Computed values

| formula | space group | case | method | remark | result |
|---|---|---|---|---|---|
| GaAlNAs | Pmn21 | (100) surface, 3.5 Å film | r2SCAN+D4 | - | E_surf 0.8 J m⁻² |
| TaNbWMo | Cmm2 | - | DFT-r2SCAN | doubtful | near-Fermi-level density of states (DOS, window half-width ≈ 0.4 eV) 0.673 states/eV per atom |
| MgZn3Se3Te | Amm2 | neutral Mg-on-Zn antisite defect (next to 2 Se and 2 Te), 32-atom supercell, referenced to the pure elements | DFT-r2SCAN | - | ΔEf -0.9 eV |
| KC | I41/acd | P substituting for C, 1 in 16 | DFT-r2SCAN | - | ΔE_sub 0.6 eV |
| TaCo2Ni | P4/mmm | - | DFT-r2SCAN | - | near-Fermi-level density of states (DOS, window half-width ≈ 0.4 eV) 0.367 states/eV per atom; DOS spin polarization near EF -67.50 %; maximum spin magnetic moment on a single atom 0.621 μB |
| CsKNa2Te2 | P2_1/m | - | DFT-HSE06 | - | formation energy -1.1 eV atom⁻¹ |
| Mn2FeAl3 | P4/mmm | - | DFT-PBEsol | - | lowest zone-center optical phonon frequency (negative if imaginary) 168.4 cm-1 |
| Ba8ZnGa2 | C2/m | (110) face, 11.0 Å thick film | r2SCAN+D4 | - | near-Fermi-level density of states (DOS, window half-width ≈ 0.2 eV) 1.013 states/eV per atom |
| EuCl2 | Pnma | (010) surface, 8.8 Å film | DFT-PBEsol | - | ionisation energy 3.6 eV |
| Hf2AsP | P6_3/mmc | (11-20) face, 9.2 Å thick film | DFT-HSE06 | - | vacuum work function 3.9 eV |
| Zr2Ru3PdSi3 | Amm2 | - | DFT (LDA) | - | near-Fermi-level density of states (DOS, window half-width ≈ 0.2 eV) 0.684 states/eV per atom |
| TaW3S8 | Imm2 | P dopant on a S site (site 4 of 4), 1 of 16 replaced | rVV10 | - | near-Fermi-level density of states (DOS, window half-width ≈ 0.4 eV) 0.293 states/eV per atom |